We ran DFT-r2SCAN on InGaZnO4 (R3m) containing 3.1×10²¹ cm⁻³ of Y_Ga defects (25% of Ga sites) (crystal with Ga and Zn in separate layers, periodic array of neutral dopants, at the undoped r2SCAN lattice, no spin-orbit coupling) (remark: not checked against measurements) and found that its calculated band gap of the undoped host is 1.748 eV and its calculated gap between the doped cell's filled and empty bands (at the sampled k-points) is 1.930 eV.
When 3C-SiC (F-43m) with As on 0.926% of the Si sites (4.5×10²⁰ cm⁻³) (periodic array of neutral dopants, at the undoped r2SCAN lattice, no spin-orbit coupling) is calculated with LAK on r²SCAN geometries (remark: not checked against measurements), the calculated band gap of the undoped host is 2.135 eV.
When In2O3 (Ia-3) with Ga on 3.12% of the In sites (9.5×10²⁰ cm⁻³) (periodic array of neutral dopants, site beside 6 O, at the undoped r2SCAN lattice, site symmetry -3, no spin-orbit coupling) is calculated with TASK on r²SCAN geometries (remark: not checked against measurements), the calculated band gap of the undoped host is 2.672 eV.
We ran LAK on r²SCAN geometries on β-Ga2O3 (C2/m) with Ta on 8.33% of the Ga sites (3.2×10²¹ cm⁻³) (periodic array of neutral dopants, site beside 6 O, at the undoped r2SCAN lattice, no spin-orbit coupling) (remark: not checked against measurements) and found that its calculated band gap of the undoped host is 3.246 eV.
When GaAs (F-43m) with Be on 1.56% of the Ga sites (3.4×10²⁰ cm⁻³) (periodic array of neutral dopants, at the undoped r2SCAN lattice, no spin-orbit coupling) is calculated with DFT-r2SCAN (remark: not checked against measurements), the calculated band gap of the undoped host is 0.925 eV.
When 3C-SiC (F-43m) with Al on 3.7% of the C sites (1.8×10²¹ cm⁻³) (periodic array of neutral dopants, at the undoped r2SCAN lattice, no spin-orbit coupling) is calculated with TASK on r²SCAN geometries (remark: not checked against measurements), the calculated band gap of the undoped host is 1.990 eV.
We ran TASK on r²SCAN geometries on 4H-SiC (P63mc) with Sb on 6.25% of the C sites (3.0×10²¹ cm⁻³) (periodic array of neutral dopants, site beside 4 Si (hexagonal), at the undoped r2SCAN lattice, site symmetry 3m, no spin-orbit coupling) (remark: not checked against measurements) and found that its calculated band gap of the undoped host is 2.955 eV.
We ran HSE06 on r²SCAN geometries on InAs (F-43m) with C on 6.25% of the In sites (1.1×10²¹ cm⁻³) (periodic array of neutral dopants, at the undoped r2SCAN+rVV10 lattice, no spin-orbit coupling) (remark: not checked against measurements) and found that its calculated band gap of the undoped host is 0.382 eV.
We ran LAK on r²SCAN geometries on 4H-SiC (P63mc) with Ga on 6.25% of the Si sites (3.0×10²¹ cm⁻³) (periodic array of neutral dopants, site beside 4 C (hexagonal), at the undoped r2SCAN lattice, site symmetry 3m, no spin-orbit coupling) (remark: not checked against measurements) and found that its calculated band gap of the undoped host is 3.008 eV.
We ran LAK on r²SCAN geometries on As-site-doped GaAs (F-43m) with 6.9×10²⁰ C atoms per cm³ (3.12% of that sublattice) (periodic array of neutral dopants, at the undoped r2SCAN lattice, no spin-orbit coupling) (remark: not checked against measurements) and found that its calculated band gap of the undoped host is 1.414 eV.
We ran r²SCAN on r²SCAN+rVV10 geometries on phosphorus-doped 2H-WSe2 (P63/mmc) at a doping concentration of 2.0×10²¹ cm⁻³ (6.25% of Se sites) (bulk layered crystal, periodic array of neutral dopants, at the undoped r2SCAN+rVV10 lattice, no spin-orbit coupling) (remark: not checked against measurements) and found that its calculated band gap of the undoped host is 1.136 eV.
When 2H-WS2 (space group P63/mmc) with Br replacing 1% of the S atoms (3.7×10²⁰ cm⁻³) (bulk layered crystal, periodic array of neutral dopants, at the undoped r2SCAN+rVV10 lattice, no spin-orbit coupling) is calculated with r²SCAN on r²SCAN+rVV10 geometries (remark: not checked against measurements), the calculated band gap of the undoped host is 1.149 eV.
When Si (Fd-3m) with Bi on 1.85% of the Si sites (9.2×10²⁰ cm⁻³) (periodic array of neutral dopants, at the undoped r2SCAN lattice, no spin-orbit coupling) is calculated with DFT-r2SCAN (remark: not checked against measurements), the calculated band gap of the undoped host is 0.779 eV.
We ran HSE06 on r²SCAN geometries on In2O3 (cubic, Ia-3) with 6.25% Tl occupancy of the In sublattice (1.9×10²¹ cm⁻³) (periodic array of neutral dopants, site beside 6 O, at the undoped r2SCAN lattice, site symmetry 2, no spin-orbit coupling) (remark: not checked against measurements) and found that its calculated band gap of the undoped host is 2.587 eV.
We ran TASK on r²SCAN geometries on Nb-doped β-Ga2O3 (C2/m, 8.33% of Ga sites substituted, 3.2×10²¹ cm⁻³) (periodic array of neutral dopants, site beside 6 O, at the undoped r2SCAN lattice, site symmetry m, no spin-orbit coupling) (remark: not checked against measurements) and found that its calculated band gap of the undoped host is 4.060 eV.
When zinc-blende SiC (3C, F-43m) with 3.7% N substitution on the Si sublattice (1.8×10²¹ dopants/cm³) (periodic array of neutral dopants, at the undoped r2SCAN lattice, site symmetry 3m, no spin-orbit coupling) is calculated with HSE06 on r²SCAN geometries (remark: not checked against measurements), the calculated band gap of the undoped host is 2.224 eV and the calculated gap between the doped cell's filled and empty bands (at the sampled k-points) is 0.827 eV.